1. GaSCl (P3m1): r2SCAN+rVV10 density ρ 3.26 g cm⁻³, ΔE vs. competing phases -29 meV/atom, cohesion energy 3.56 eV atom⁻¹
2. Cs2Ir5O10 (Amm2): r2SCAN meta-GGA density ρ 7.79 g cm⁻³, ΔE vs. competing phases 99 meV/atom, cohesion energy 4.79 eV atom⁻¹, N(EF) 0.43 per eV per atom
3. Ca3O(CO4) (Pnma): r2SCAN meta-GGA density ρ 3.51 g cm⁻³, cohesion energy 5.83 eV atom⁻¹
4. AgPt5F28 (P-1): r2SCAN meta-GGA density ρ 4.91 g cm⁻³, ΔE vs. competing phases 5 meV/atom, cohesion energy 2.96 eV atom⁻¹, N(EF) 0.45 per eV per atom